- rhombohedral MnS6TiZr2 (R3, no. 146), substitutional Fe impurity at the Mn site (Fe_Mn), 1 out of 4: GGA-PBEsol cell parameter a 6.131 angstrom, length of lattice vector c 17.35 angstrom, ⟨dNN⟩ (dopant site, 6-fold coordination) 2.446 angstrom, relative change in volume per atom -0.646 %
- orthorhombic AlC2Nb4 (Cmcm, no. 63), substitutional Sn impurity at the Al site (Sn_Al), 1 out of 4: optB88-vdW electronic density of states near the Fermi level (within about 0.4 eV) 0.453 states/eV per atom
- tetragonal AlPtRh2 (I-4m2, no. 119), neutral Rh-site vacancy (V_Rh) (site 2 of 2), 32-site supercell: rev-vdW-DF2 electronic density of states near the Fermi level (within about 0.4 eV) 0.904 states/eV per atom
- Nb4InC2Bi (P-6m2), (11-20) surface, 6.5 Å film: r²SCAN electronic density of states near the Fermi level (within about 0.2 eV) 0.619 states/eV per atom
- orthorhombic EuIrPt (Imma, no. 74): MACE-MPA-0 (machine-learned potential) mean atomic volume 19 Å^3/atom
- Mg3Cd4ZnO8 (Pmm2), neutral O vacancy (next to 1 Cd and 5 Mg), 32-atom cell: r²SCAN average outward displacement of the defect's nearest neighbors -0.005 angstrom, largest displacement of a host atom 0.713 angstrom
- HfMgSc, thin (100)-oriented layer, thickness ≈ 8 Å, Zn substituted for the outermost Mg: HSE electronic density of states near the Fermi level (within about 0.2 eV) 0.782 states/eV per atom
- tetragonal AgIrRu6 (P4/mmm, no. 123), neutral O at an interstitial site (O_i), 32-site supercell: optPBE-vdW electronic density of states near the Fermi level (within about 0.4 eV) 1.112 states/eV per atom
- (1 1 0)-oriented orthorhombic BaCd2 surface (Imma, no. 74), thickness t = 11.0 Å: r²SCAN+rVV10+SOC work function φ 2.9 eV
- Mn3Sb2 (R-3m), (10-11) surface, 13.4 Å film: r²SCAN magnetization M 2.2 μB/atom
- tetragonal N7Ti2Zr5 (I4/mmm, no. 139): HSE electronic density of states near the Fermi level (within about 0.4 eV) 0.318 states/eV per atom
- InSbSe3, neutral Se-site vacancy (V_Se) (next to 1 In and 2 Sb) in a sheet, 20-atom cell, chemical potentials of the pure elements: mBEEF (remark: doubtful: it includes the strain energy of another functional's geometry) ΔEf 1.6 eV
- monoclinic CdNa2S2Se2Si (C2, no. 5): AM05 electron band mass 0.23 m_e
- (0 1 0)-oriented monoclinic Ga2SSeTe surface (Cm, no. 8), thickness t = 7.8 Å: r²SCAN+D3(BJ)-ATM+SOC electron affinity (EA) 3.8 eV
- tetragonal AlCu2Se4Tl (I-42m, no. 121), substitutional Ni impurity at the Cu site (Ni_Cu), 1 out of 8: r²SCAN (remark: doubtful: the moment doesn't fit the electron count, so bands are partly filled on this k-mesh) net spin magnetization integrated over the cell 1.518 Bohr magnetons, largest on-site spin moment 1.072 Bohr magnetons
- (1 1 0)-oriented cubic AgBiSr2 surface (Fm-3m, no. 225), thickness t = 14.0 Å: HSE (remark: doubtful: it includes the strain energy of another functional's geometry) E_surf 0.5 J m-2
- orthorhombic Ge6TaZr2 (C222, no. 21): GGA-PBEsol ΔHf -0.5 eV atom⁻¹
- orthorhombic AsP2Pd6Sn3Sr3 (Fmm2, no. 42): r²SCAN average nearest-neighbor distance around As (CN = 5) 2.659 angstrom
- Fe3Ga2 (R-3m): PBEsol+SOC magnetization M 1.1 μB/atom
- (11-20)-oriented trigonal HfN2Zn surface (P3m1, no. 156), thickness t = 9.7 Å: GGA-PBEsol E_surf 1.6 J m-2
- trigonal Ga2N2TaTi3 (P3m1, no. 156), substitutional Cd impurity at the Ga site (Cd_Ga) (next to 6 Ga and 6 Ti), 1 out of 8: HSE substitutional energy 1.1 eV
- orthorhombic CrHf2N3 (Immm, no. 71), neutral H at an interstitial site (H_i), 30-site supercell: optB88-vdW electronic density of states near the Fermi level (within about 0.4 eV) 0.312 states/eV per atom, degree of spin polarisation around EF -14.32 %, net spin magnetization integrated over the cell 11.54 Bohr magnetons, largest on-site spin moment 2.483 Bohr magnetons
- orthorhombic Cu2HgS2SiTe2 (Fmm2, no. 42): HSE mean atomic volume 24 Å^3/atom
- monoclinic Ag2Au5Mg (C2/m, no. 12): r²SCAN+SOC electronic density of states near the Fermi level (within about 0.4 eV) 0.278 states/eV per atom